First-principles data

| compound | symmetry | functional | formation energy [eV per atom] |
|---|---|---|---|
| NiTlS | C2/m, no. 12 | PET-OMat-S (machine-learned potential) | -0.27 |
| BeCo2Si | P4/mmm, no. 123 | r²SCAN+rVV10 | -0.45 |